Computed values

Task: estimate the r2SCAN on r2SCAN+rVV10 geometries result for one Cl2 molecule in amorphous SiO2 (at one cell's bottleneck, in a ring of 8 Si and 8 O atoms, centred 2.08 Å from the nearest atom of the undisturbed glass, closest contact Cl to O 2.78 Å) (remark: not checked against measurements; a learned potential made the glass).
Answer: overall permeation barrier along the optimal minimum-energy path (MEP) through the glass, referenced to the isolated gas species 1.68 eV and migration barrier from the lowest-energy site to the highest saddle point on the most favorable path through the glass 1.69 eV

Q: What does r2SCAN on r2SCAN+rVV10 geometries give for one He atom in organosilicate glass (SiCOH) with CH3/Si = 2/3 (Si₂₇C₁₈O₄₅H₅₄ model) (at one cell's bottleneck, centred 2.26 Å from the nearest atom of the undisturbed glass, closest contact He to H 2.45 Å) (remark: not checked against measurements; the glass is a bond-switching model; what the saddle joins is unconfirmed; the barrier is only a lower bound for its path)?
A: The overall permeation barrier along the optimal minimum-energy path (MEP) through the glass, referenced to the isolated gas species is 0.07 eV and the migration barrier from the lowest-energy site to the highest saddle point on the most favorable path through the glass is 0.06 eV.